r2SCAN run on In2Ga2AlP5 in Imm2 finished: energy of formation = -0.50 eV per atom